Computed values

Ba₇In₃O₂ in P2/m, yttrium substituting for barium (site 3 of 4), 1 in 14
functional: hybrid DFT (HSE06)
density of states within about 0.4 eV of the Fermi level: 0.386 states/eV per atom

terbium dialuminide in Fd3̄m, yttrium substituting for terbium, 1 in 8
functional: DFT-PBEsol
density of states within about 0.4 eV of the Fermi level: 2.200 states/eV per atom
spin polarisation near the Fermi level: -76.29 %
net spin moment of the cell: 43.68 μB
largest spin moment on one atom: 6.047 μB

Mg₂Rh₅CoB₂ in P4/mbm, neutral boron antisite on the rhodium site (14-fold site), 40-atom cell
functional: AM05
density of states within about 0.4 eV of the Fermi level: 0.587 states/eV per atom
spin polarisation near the Fermi level: -32.89 %
net spin moment of the cell: 9.116 μB
largest spin moment on one atom: 1.964 μB

ZrV₂Mn in Immm
functional: DFT (r2SCAN)
density of states within about 0.4 eV of the Fermi level: 1.000 states/eV per atom
shear modulus (Hill average): 38.67 GPa
Young's modulus (Hill average): 107.7 GPa
Poisson's ratio (Hill average): 0.393
longitudinal speed of sound in a polycrystal: 5.592 km/s
transverse speed of sound in a polycrystal: 2.349 km/s

ScTiAg₄ in P4/mmm, palladium substituting for silver (next to 5 Ag, 4 Sc and 1 Ti), 1 in 16
functional: HISS
density of states within about 0.4 eV of the Fermi level: 0.294 states/eV per atom
spin polarisation near the Fermi level: -4.38 %
net spin moment of the cell: 3.742 μB
largest spin moment on one atom: 1.090 μB

Mg₂RhAl₄Ge₂ in C2/m
functional: hybrid DFT (HSE06)
density of states within about 0.4 eV of the Fermi level: 0.176 states/eV per atom

Zr₃AlC₂ MAX phase, yttrium substituting for zirconium (6-fold site), 1 in 18
functional: DFT (r2SCAN)
density of states within about 0.4 eV of the Fermi level: 0.285 states/eV per atom

Ag₅Cu in P4/mmm, neutral silver self-interstitial, 24-atom cell
functional: DFT (r2SCAN)
density of states within about 0.4 eV of the Fermi level: 0.248 states/eV per atom